Calculated properties

## hexagonal BRh (space group P-6m2, hexagonal)
r2SCAN+rVV10 results
enthalpy of formation: -0.3 eV per atom

## InAs deformed to +1.7% strain
golden rule on k·p from HSE with spin-orbit coupling, exact exchange interpolated by composition results
B_rad: 0.398 10⁻¹⁰ cm³/s

## tetragonal GdMo4Na5O16 (space group I41/a, tetragonal)
r²SCAN results
calculated electronic band gap: 4.3 eV

## BiCuO2 (space group C2/c)
r2SCAN+rVV10 results
enthalpy of formation: -0.9 eV per atom

## ZrSiS (space group P4/nmm), face: (0 0 1)
r²SCAN results
Wulff-shape surface energy Σγ_hkl A_hkl/ΣA_hkl: 0.75 J m-2
dominant facet family's share of the equilibrium crystal shape (ECS) area: 63 %
particle flatness (Wulff model): 3.68
Wulff shape elongation: 1
degree of sphericity of the equilibrium crystal habit: 0.71
formation energy of a 5 nm nanoparticle: -1.222 eV per atom

## cubic AgMgPt6(1 1 1) (space group Fm-3m, cubic)
GGA-PBE results
surface energy per unit area: 1.3 J m-2

## hexagonal Cu2NaSi (space group P63/mmc, hexagonal)
r²SCAN results
net magnetization: 0.0 μB per atom

## cubic Al2NiPd (space group Fm-3m, cubic)
GGA-PBE results
enthalpy of formation: -0.7 eV per atom